HSE06 hybrid DFT gives monoclinic Al3 Ce2 Ni2 Si5 (Cm, monoclinic) a ΔE_mix vs. Cmcm CeNiAl4 and Cmcm CeNiSi4 of -17.80 meV/atom.

r2SCAN meta-GGA predicts that orthorhombic Al1 Ce1 Ni1 Si3 (Cmcm, orthorhombic) has a ΔE_mix vs. Cmcm CeNiAl4 and Cmcm CeNiSi4 of -12.69 meV/atom.

r2SCAN meta-GGA predicts that CeNiAl3Si (Cm) has a ΔE_mix vs. Cmcm CeNiAl4 and Cmcm CeNiSi4 of -16.18 meV/atom.